Computed values

ZnGa2S2Se2 in P1
functional: HSE
E_f: -0.81 eV atom⁻¹

CrB-type NiB, B-site C (C(B)), with 8.33% carbon
functional: r²SCAN
near-Fermi-level density of states (DOS, window half-width ≈ 0.4 eV): 0.334 states/eV per atom

CaPtN in P4_2/mmc, neutral interstitial N (N(i)), 24-atom host supercell, chemical potentials taken from the elemental phases
functional: OFR2
remark: doubtful: it includes the strain energy of another functional's geometry
defect formation energy: 1.70 eV

NbW3 in Fm-3m, neutral Nb-on-W antisite (Nb(W)) (next to 4 Nb and 4 W), 32-site supercell
functional: AM05
near-Fermi-level density of states (DOS, window half-width ≈ 0.4 eV): 0.433 states/eV per atom

Li2HOCl in P4mm, neutral missing Li atom (v(Li)), 40-site supercell
functional: rVV10
remark: doubtful: the result may have an error that comes from the set-up or the analysis
highest spin magnetic moment among all atomic sites: 0.097 μ_B

ScSnSbTe4 in Cm
functional: r2SCAN+rVV10
volume per atom: 31.5 Å³ per atom

HfGeSiN4 in Cm, Hf-site Sn (Sn(Hf)) (6-fold site), substitution level 1/4
functional: HSE
remark: doubtful: it includes the strain energy of another functional's geometry
energy of substitution: 4.49 eV

wurtzite BeO, Be-site Zn (Zn(Be)), substitution level 1/36
functional: AM05
remark: doubtful: it includes the strain energy of another functional's geometry
energy of substitution: 3.65 eV